We ran HSE06 on Sc₄LiNa₂RbO₈ (#194) and found that its magnetization M is 0.0 μB per atom.
We ran r2SCAN+rVV10 on RaBiO3 (Pm-3m) and found that its calculated electronic band gap is 0.0 eV.
When Bi₈Pb₄TlNi₄ (#4) is calculated with r2SCAN, the bulk modulus K is 23 GPa.
When Al₃₀MgO₄₅ (#146) is calculated with r2SCAN, the ΔHf is -3.2 eV per atom.
When CuCo₇Zr₄ (#166) is calculated with r2SCAN, the mass density is 8.23 g/cm3, the E_coh is 5.17 eV per atom and the N(EF) is 0.818 per eV per atom.
We ran r2SCAN on Ti2CN (P4/nmm) and found that its bulk modulus K is 279 GPa.
When Ru₃Sr₂O₁₂ (#15) is calculated with r2SCAN (remark: the magnetic order is undecided), the magnetization M is 0.0 μB per atom.
In the lab, ZrB (NaCl type, Fm-3m) shows a density of 6.5 g/cm³. When zirconium monoboride (#166) is calculated with r2SCAN+rVV10, the mass density is 6.13 g/cm3, the energy relative to competing phases is 40 meV atom⁻¹, the E_coh is 6.91 eV per atom and the N(EF) is 0.30 per eV per atom.
When the (103) surface of AlAuPd₂ (#123) is calculated with r2SCAN, the surface energy per unit area is 1.4 J/m^2.
We ran r2SCAN on Zn₄Co₁₂N₃ (#229) and found that its elastic shear modulus is 103 GPa and its Young's modulus is 266 GPa.
We ran r2SCAN on VCu₂RbSe₂S₂ (#40) (elements: metals) (remark: another defect is cheaper) and found that its lowest formation energy of an AB + BA antisite defect pair is 2.30 eV.
We ran r2SCAN on the (101) surface of CdZnNH₂F₃ (#36) and found that its surface energy per unit area is 0.4 J/m^2.
We ran r2SCAN on V2W7N10 (Pmm2) and found that its mass density is 12.34 g/cm3, its energy relative to competing phases is 98 meV atom⁻¹, its E_coh is 6.54 eV per atom and its N(EF) is 0.30 per eV per atom.
When AlCu₃Te₃ (#62) is calculated with r2SCAN, the magnetization M is 0.0 μB per atom.
When IrMg₂Si (#160) is calculated with r2SCAN, the magnetization M is 0.0 μB per atom.
We ran r2SCAN on Rb8Zn4Ge4O15(O2) (P21) and found that its bulk modulus K is 60 GPa.